compound; space group; case; theory; remark; result
rock-salt YAs; Fm-3m; -; DFT (PBE); -; near-Fermi-level density of states (DOS, window half-width ≈ 0.4 eV) 0.114 states/eV per atom
PtPdTe2S2; Pm, no. 6; -; optB88-vdW; -; near-Fermi-level density of states (DOS, window half-width ≈ 0.4 eV) 0.352 states/eV per atom
SrGa2H2; P-3m1, no. 164; Ba(Sr) center, 1 in every 8 substituted; DFT (PBE); -; near-Fermi-level density of states (DOS, window half-width ≈ 0.4 eV) 0.062 states/eV per atom
Fe9CoPt2; P2/m; neutral Pt vacancy, 24-atom cell; DFT (PBEsol); -; "near-Fermi-level density of states (DOS, window half-width ≈ 0.4 eV) 0.815 states/eV per atom; spin polarization near EF -35.91 %; net spin magnetic moment per cell 52.84 Bohr magnetons; maximum local spin moment 2.821 Bohr magnetons"
hexagonal Pd2Si; -; Ga(Si) center (site 2 of 2), 16.7% Ga substitution; r2SCAN meta-GGA; -; near-Fermi-level density of states (DOS, window half-width ≈ 0.4 eV) 0.280 states/eV per atom
PbSiGe2; P3m1, no. 156; neutral Si(Ge) center (next to 3 Ge and 1 Pb), supercell of 32 atoms; DFT (PBE); doubtful; near-Fermi-level density of states (DOS, window half-width ≈ 0.4 eV) 0.121 states/eV per atom
WMoN; I4_1md, no. 109; -; DFT (PBEsol); -; near-Fermi-level density of states (DOS, window half-width ≈ 0.4 eV) 0.598 states/eV per atom
Fe2P-type Pd2Ge; -; -; DFT (PBEsol); -; near-Fermi-level density of states (DOS, window half-width ≈ 0.4 eV) 0.222 states/eV per atom
Zn3Ag5; Amm2, no. 38; -; WC; -; near-Fermi-level density of states (DOS, window half-width ≈ 0.4 eV) 0.277 states/eV per atom
Ti8Si7Ge; P2/m, no. 10; -; DFT-LDA; -; near-Fermi-level density of states (DOS, window half-width ≈ 0.4 eV) 0.606 states/eV per atom
Hf3Ta2S6Se4; P3m1, no. 156; P(Se) center (site 4 of 4), 1 in every 12 substituted; rev-vdW-DF2; -; near-Fermi-level density of states (DOS, window half-width ≈ 0.4 eV) 0.334 states/eV per atom
Ti2CN; R-3m, no. 166; W(Ti) center (next to 6 N), 6.25% W substitution; vdW-DF-cx; -; near-Fermi-level density of states (DOS, window half-width ≈ 0.4 eV) 0.337 states/eV per atom
Hf2Ti4C3N3; P1, no. 1; -; DFT (PBEsol); -; near-Fermi-level density of states (DOS, window half-width ≈ 0.4 eV) 0.293 states/eV per atom
Si8CGe7; Amm2, no. 38; Sb(Ge) center (site 2 of 4), 7.14% Sb substitution; GFN1-xTB (tight binding); -; near-Fermi-level density of states (DOS, window half-width ≈ 0.4 eV) 0.104 states/eV per atom
Au2AgSn; P-6m2, no. 187; -; DFT (PBE); -; near-Fermi-level density of states (DOS, window half-width ≈ 0.4 eV) 0.447 states/eV per atom
Ta3VW2N6; Pmm2, no. 25; -; SCAN; -; near-Fermi-level density of states (DOS, window half-width ≈ 0.4 eV) 0.330 states/eV per atom
B2 LaZn; -; -; DFT (PBEsol); -; near-Fermi-level density of states (DOS, window half-width ≈ 0.4 eV) 0.916 states/eV per atom
NbWSe3Te; P3m1, no. 156; -; rVV10; doubtful; near-Fermi-level density of states (DOS, window half-width ≈ 0.4 eV) 0.472 states/eV per atom
diamond-cubic Ge; -; -; GFN1-xTB (tight binding); -; "near-Fermi-level density of states (DOS, window half-width ≈ 0.4 eV) 0.060 states/eV per atom; ω_max(Γ) of the simulation cell 227.4 cm⁻¹"
B3InP2As2; P1; -; DFT (PBEsol); doubtful: the average over energy may be far from the value at the Fermi level itself, and can even change the other way; near-Fermi-level density of states (DOS, window half-width ≈ 0.4 eV) 0.127 states/eV per atom
YTiSi; P4/nmm; V substituting for Ti, 25% V; revPBE; -; near-Fermi-level density of states (DOS, window half-width ≈ 0.4 eV) 1.026 states/eV per atom
BaHfGe2Cl; Cc; Sn substituting for Ge (4-fold site), 25% Sn; DFT (PBEsol); -; near-Fermi-level density of states (DOS, window half-width ≈ 0.4 eV) 0.441 states/eV per atom
BaPtP; P2_13, no. 198; -; RPBE; -; near-Fermi-level density of states (DOS, window half-width ≈ 0.4 eV) 0.409 states/eV per atom
AlB3P2Sb2; Cmm2, no. 35; Si(B) center (next to 2 P and 2 Sb), 1 in every 12 substituted; optB88-vdW; -; near-Fermi-level density of states (DOS, window half-width ≈ 0.4 eV) 0.111 states/eV per atom